Crystal, Case, Method, Remark, "Diffuseness 1 - p of electron scattering (share of drift momentum lost, 0 if specular)", Added resistivity times thickness per surface of a thick film [μΩ cm nm], Diffuse-scattering cross-section per defect [Å²], "Rise in resistivity times thickness over the clean surface's, scaled to one defect per nm² [μΩ cm nm]"
fcc Ir(111) with one adsorbed Ir atom per cell, periodic surface cell of 102 Å², LAK + Boltzmann transport, the same calculation in r2SCAN missed its lab check, 0.726, 4.29, 25.4, 1.50